the bands' velocities (r2SCAN, with PBEsol's spin-orbit correction) predicts that YThSb2 (I41/amd) (spin-orbit: if heavy) has an unscreened plasma frequency ωp from the r²SCAN functional of 4.12 eV. r2SCAN gives SmOs4B4 (P42/n) an unscreened plasma frequency ωp from the r²SCAN functional of 2.11 eV, a r2SCAN resistivity of a square wire of width 8 nm at room temperature of 245.6 μΩ cm, a ρph(77 K) from Ziman's formula with r2SCAN of 31.46 μΩ cm, an electron transport lifetime τtr at room temperature (Drude model, r2SCAN) of 4.9 fs, a temperature coefficient of resistivity (TCR) due to electron-phonon scattering at room temperature of 0.394 % per K and a resistivity ratio of the least conductive to the most conductive direction at the r2SCAN level of 1.06. the bands' velocities (r2SCAN, with PBEsol's spin-orbit correction) predicts that HfZrRu2 (Fm-3m) (spin-orbit: if heavy) has an unscreened plasma frequency ωp from the r²SCAN functional of 4.09 eV. the bands' velocities (r2SCAN, with PBEsol's spin-orbit correction) gives Y2BiS (R-3m) (spin-orbit: if heavy) an unscreened plasma frequency ωp from the r²SCAN functional of 3.61 eV. the bands' velocities (r2SCAN, with PBEsol's spin-orbit correction) predicts that Pt2AgCd (I4/mmm) (spin-orbit: if heavy) has an unscreened plasma frequency ωp from the r²SCAN functional of 6.50 eV. r2SCAN predicts that ScHfN2 (I41/amd) has an unscreened plasma frequency ωp from the r²SCAN functional of 6.78 eV, a r2SCAN resistivity of a square wire of width 8 nm at room temperature of 19.9 μΩ cm, a ρph(77 K) from Ziman's formula with r2SCAN of 0.78 μΩ cm, an electron transport lifetime τtr at room temperature (Drude model, r2SCAN) of 9.6 fs, a r2SCAN relative temperature coefficient of the electron-phonon resistivity, d(ln ρ)/dT, at room temperature of 0.477 % per K and a resistivity ratio of the least conductive to the most conductive direction at the r2SCAN level of 1.17. r2SCAN gives TbAlB4 (Pbam) an unscreened plasma frequency ωp from the r²SCAN functional of 4.08 eV, a r2SCAN resistivity of a square wire of width 8 nm at room temperature of 18.3 μΩ cm, a ρph(77 K) from Ziman's formula with r2SCAN of 0.71 μΩ cm, an electron transport lifetime τtr at room temperature (Drude model, r2SCAN) of 24.4 fs, a temperature coefficient of resistivity (TCR) due to electron-phonon scattering at room temperature of 0.533 % per K and a resistivity ratio of the least conductive to the most conductive direction at the r2SCAN level of 2.53. r2SCAN gives In3SnO6 (R-3) an unscreened plasma frequency ωp from the r²SCAN functional of 3.54 eV, a r2SCAN resistivity of a square wire of width 8 nm at room temperature of 56.6 μΩ cm, a ρph(77 K) from Ziman's formula with r2SCAN of 0.86 μΩ cm, an electron transport lifetime τtr at room temperature (Drude model, r2SCAN) of 23.1 fs, a r2SCAN relative temperature coefficient of the electron-phonon resistivity, d(ln ρ)/dT, at room temperature of 0.478 % per K and a resistivity ratio of the least conductive to the most conductive direction at the r2SCAN level of 1.02. the bands' velocities (r2SCAN, with PBEsol's spin-orbit correction) gives Sc3P2Te (P63/mmc) (spin-orbit: if heavy) an unscreened plasma frequency ωp from the r²SCAN functional of 3.04 eV.